DFT results

1. O-site N dopant in amorphous InGaZnO (In/Ga/Zn = 1/1/4), O site originally coordinated by two Ga at 1.85 and 1.85 Å and one Zn at 1.92 Å: HISS (remark: a learned potential made the glass; not checked against measurements, and a related check on crystals missed; one site in one model) transition level below conduction band (+1/-1) 1.25 eV, transition level above valence band (+1/-1) 2.03 eV
2. a-SiO2 (4.1 OH/nm²), reaction O-[C5H13O2Si]* + MoO2Cl2 → O-MoOCl2(O[C5H13O2Si])* at a full inhibitor layer of trimethoxy(propyl)silane (bound by Si(nPr)(OMe)3 + H* → SiC5H13O2* + CH4O; 2.8 per nm²), less one molecule per cell,, lateral cell area 1.45 nm², under 10 Pa of gas: transition-state theory on optB88-vdW//r2SCAN+rVV10 (remark: not checked against measurements; from a constrained structure, not a true saddle; one patch of a glass that a learned potential made; the slab has a lower form; the true top may be higher; with estimated vibrations) log10 of the rate constant of the reaction from the adsorbed state in s⁻¹ (400 °C) 2.2
3. 4H-silicon carbide, (H(i) + C(Si)) complex, 4H polytype, charge 0, Cs symmetry, local vibrational mode: the 2nd highest of 5, a bend or wag of H across its bond to C: PBEsol at r2SCAN's lattice harmonic wavenumber 980 cm-1
4. single Y atom on freestanding 1T-SnS2 monolayer with two S vacancies at nearest sites on opposite faces, adsorption geometry, 46-atom sheet under periodic boundary conditions: HSE06+rVV10 on r2SCAN+rVV10 geometries highest filled level relative to the vacuum (on the atom's side) -5.66 eV, lowest empty level relative to the vacuum (on the atom's side) -4.78 eV
5. aqueous Si–N bond cleavage by HF2⁻ at a SiH-NH corner site of the Si4(NH)6 cage model of silicon nitride (other corners H-terminated), extra explicit waters: 3, etchant: 1 M, mechanism: associative: r2SCAN-D4/SMD//B3LYP-D4 (remark: this method missed its lab check; in ωB97M-V/SMD it lies below a neighboring minimum, so is no barrier from that side) Gibbs energy of the second transition state relative to the separated reactants (Si-N breaks, 25 °C) -40.2 kJ/mol
6. AlMe2Cl adsorbed on Si(100)-(2×1), with one NH2 and one H on each dimer, and every NH2 on the same side of the row, molecularly adsorbed at 0.85 per nm²: RPA@PBEsol//r2SCAN+rVV10 (remark: not checked against measurements; counts from the monomer, though the vapour can be largely dimers) adsorption energy (negative if bound) -1.48 eV
7. hydroxylated monoclinic HfO2(-111), with 2.3 terminal OH and 2.3 bridging OH per nm², Cl atom (in Cl4Ta; bonded to Ta, and to Hf of the surface; Cl-Ta 2.44 Å, Cl-surface Hf 2.81 Å) of the adsorbed product of the step O-H* + TaCl5 → O-TaCl4* + HCl, coverage 0.76 per nm²: r2SCAN ΔSCF on r2SCAN+rVV10 geometries (remark: not checked against measurements; the product may have lower forms) core-level Cl 2p3/2 binding-energy shift (relative to Cl bonded to Ta in gaseous TaCl5, the mean over its unlike such atoms) -2.24 eV, initial-state part of the Cl 2p3/2 shift (relative to Cl bonded to Ta in gaseous TaCl5, the mean over its unlike such atoms) -1.19 eV, final-state (screening) part of the Cl 2p3/2 shift (relative to Cl bonded to Ta in gaseous TaCl5, the mean over its unlike such atoms) -1.05 eV
8. near-surface O diffusion into the Si-terminated C54-TiSi2(111) slab, axes a < b < c, the most weakly bound atom of an adsorbed layer of 10.3 O atoms/nm² (7 per cell), with the others left on the surface, from its most stable site up to 2.15 Å deep to that 2.15 to 4.3 Å deep: rev-vdW-DF2 + harmonic transition-state theory (remark: not checked against measurements; the clean surface is partly reconstructed; metastable, as a structure with another adatom moved lies lower; rough, as the saddle is mainly a motion of other atoms) log10 of the rate constant in s⁻¹ (200 °C) -7.1, log10 of the rate constant in s⁻¹ (300 °C) -3.6, log10 of the rate constant in s⁻¹ (400 °C) -1.2
9. SiClCH3(ads) → SiCH3(ads) + Cl(ads) on the Mo(110) surface: r2SCAN+rVV10//rev-vdW-DF2 (remark: not checked against measurements) reaction energy (each species adsorbed separately) -1.77 eV
10. an extra Li atom in hydrogenated amorphous silicon carbonitride (SiCN:H) with 39% H, Fermi level at mid-gap: HSE06 on r2SCAN geometries (remark: not checked against measurements; the glass is a bond-switching model) most stable charge state 1 e
11. orthorhombic Pca2₁ Hf0.5Zr0.5O2, (011) layer biaxially strained by +3%, one Hf16Zr16O64 quasirandom cell, no configurational averaging: DFT-PBEsol (remark: not checked against measurements) mean static permittivity (at fixed strain) 28.6, static permittivity normal to the film (at fixed strain) 28.6, mean optical permittivity 5.30, static permittivity along the long axis a (at fixed strain) 23.4, static permittivity along b (at fixed strain) 31.0, static permittivity along the polar axis c (at fixed strain) 31.2
12. decomposition of adsorbed CH2N to adsorbed HCN and adsorbed H on silicon-terminated TiSi(210) (indexed with b < c < a): rev-vdW-DF2 C-H distance in the transition state (breaking bond) 1.58 Å, magnitude of the transition state's imaginary frequency (rigid slab) 918 cm-1, net Bader charge on the adsorbate in the transition state -1.95 e, zero-point correction to the forward barrier -0.15 eV
13. (0001) surface of β-Si3N4 bearing 6.0 NH2 and 6.0 NH per square nanometer, band of the Mo-N stretch of N bonded to Mo and Si (mixed with the twist of NH2 bonded to two Si; Si-N stretch of N bonded to Mo and Si; one mode per cell) at the reacting site before the step N-MoF5* + N2H4 → N-MoF4(NHNH2)* + HF (earlier: MoF6 binds at N-H and loses F as HF; one surface proton had also moved), 1.5 nm² per periodic cell: rev-vdW-DF2 (remark: such values missed their lab check in r2SCAN+rVV10) harmonic wavenumber 1068 cm-1
14. gaseous SnMe3(NHMe), name: trimethyl(methylamido)tin: ωB97X-D3(BJ) Sn-C distance (center to ligand) 2.128 Å, Sn-N distance 2.032 Å, smallest C-Sn-C angle 110 degrees, largest C-Sn-C angle 113 degrees, smallest C-Sn-N angle 106 degrees, largest C-Sn-N angle 110 degrees
15. Cu (space group Fm-3m), Cl-S pair (Cl on Cu's site and S on Cu's site), 108-site supercell, 3.39 Å apart, on lattice sites 3.57 Å apart, sharing 4 host neighbours: DFT-r2SCAN (remark: this method missed its lab check on indium's pairs in Cu and Ag; the interaction reaches far, so further shells and periodic images may matter) binding energy (positive if they attract) 0.226 eV
16. wurtzite aluminum nitride (space group P6_3mc), N(Al) defect, spin state with total moment 0 μB for defect charge 0 and 1 μB for defect charge -1, metastable form of the defect at charge 0: HSE06 + one-dimensional multiphonon theory (remark: a lower electronic state was found; such values missed their lab check badly, and real capture can be far faster) direct multiphonon capture cross-section at 300 K (electron capture at charge 0) 9.4e-24 cm², direct multiphonon capture cross-section at 150 K (electron capture at charge 0) 2.7e-24 cm², direct multiphonon capture cross-section at 450 K (electron capture at charge 0) 5.8e-23 cm², direct multiphonon capture coefficient at 300 K (electron capture at charge 0) 2e-16 cm³/s, activation energy of the capture cross-section near 300 K (electron capture at charge 0) 0.09 eV
17. neutral loss of OH on electron ionization of gaseous Ru(OH)2 (products: Ru(OH)⁺ + OH + 2 e⁻): B2GP-PLYP-D3(BJ)//ωB97X-D3(BJ) (remark: not checked against measurements) thermochemical threshold energy at 0 K 11.62 eV
18. polar o-Hf0.5Zr0.5O2 with 6.25% of the cations replaced by Sr and 3.12% of the O sites left vacant as compensation, relaxed lattice parameters and positions (zero stress), one Hf15Zr15Sr2O62 SQS, no configurational averaging: DFT-PBEsol (remark: not checked against measurements) Hill bulk modulus 193 GPa, Hill shear modulus 93 GPa
19. Ru (space group P63/mmc), free-standing 1.41 nm thick (10-10) film, 12 atomic layers, both faces Ru-terminated and cut 0.78 Å above the next layer: RPBE on rescaled r2SCAN geometries (remark: functionals differ widely on its moments) density of states at the Fermi level 1.27 states/(eV atom)
20. wurtzite ZnO alloyed with Li and Sc at 8.33% and 8.33% of the cation sites, respectively, fully relaxed, single Zn40Li4Sc4O48 SQS, single domain: r2SCAN+rVV10 clamped-ion piezoelectric constant e33 -0.60 C/m², internal-strain part of the piezoelectric constant e33 2.00 C/m², clamped-ion elastic constant C33 285 GPa
21. a-In–Ga–Zn–O with cation ratio In:Ga:Zn = 1:3:6, Zn atom (bonded to 4 O at 1.91 to 2.11 Å), quenched, defect-free, sample ID 4: r2SCAN with semicore states (remark: such values missed their lab check; a learned potential made the glass) quadrupole coupling C_Q of ⁶⁷Zn 37.7 MHz
22. GaP(001)-(2×2), H-covered, reaction Mg(C5H5)2(g) + H* → MgC5H5* + C5H6(g) (exchange with a surface group; the molecule's C atom bonds to the surface group's H atom, and the rest of the molecule stays on the surface) at a surface P atom, every dimer bearing a single H, lateral cell area of 1.18 nm²: transition-state theory on r2SCAN+rVV10 (remark: not checked against measurements) log10 of the rate constant of crossing the barrier in s⁻¹ (from the adsorbed state, 400 °C) 5.5, log10 of the rate constant of crossing the barrier in s⁻¹ (from the adsorbed state, 550 °C) 6.9, log10 of the rate constant of crossing the barrier in s⁻¹ (from the adsorbed state, 700 °C) 7.8
23. p(2×2)-O/Ir(111) (0.25 ML, fcc hollow), O atom (in C2H5O; bonded to C, and to Ir of the surface) of reacted Si(OEt)4 (split into C6H15O3Si (on Ir and O) and C2H5O (on Ir)), surface coverage 0.98 nm⁻²: RPBE ΔSCF on r2SCAN+rVV10 geometries (remark: not checked against measurements; other products may be lower) core-level O 1s binding-energy shift (relative to O bonded to C and Si in gaseous Si(OEt)4, after adding the adsorbate-free surface's work function) -2.32 eV
24. bare W(110), reaction Hf(NEtMe)4 → C12H31HfN4* + H* (by C-H scission; Hf(NEtMe)4 = tetrakis(ethylmethylamido)hafnium) at a full inhibitor layer of butanal (bound by butanal → C4H7O* + ½ H2; 4.0 per nm²), 1.48 nm² cell: r2SCAN+rVV10 (remark: an unconfirmed saddle) Bader charge of the reacting W atom at the transition state 0.32 e, Bader charge of the reacting C atom at the transition state -0.24 e, Bader charge of the reacting H atom at the transition state -0.22 e